DFT results

Q: What does r2SCAN+rVV10 give for Pt(MeCp)Me3 adsorbed on TiN(111), with a full layer of O in the places of the next N (non-dissociative adsorption, θ = 1.08 nm⁻²) (remark: an idealized termination; a bond of the surface opens)?
A: The shortest bond from adsorbate Pt to surface Ti is 2.78 Å, the shortest bond from adsorbate C to surface Ti is 2.76 Å, the largest change in Pt-C bond length on adsorption is -0.037 Å and the largest change in C-C bond length on adsorption is 0.013 Å.